Computed values

Task: estimate the rVV10 result for substitutional bismuth on the selenium site (site 1 of 9) in trigonal ordered Hf₀.₆Zr₀.₄S₀.₂Se₁.₈ in P3m1, #156 (1 out of 36) (remark: doubtful: the moment doesn't fit the electron count, so bands are partly filled on this k-mesh).
Answer: total spin magnetic moment of the cell 0.725 Bohr magnetons and largest on-site spin moment 0.181 Bohr magnetons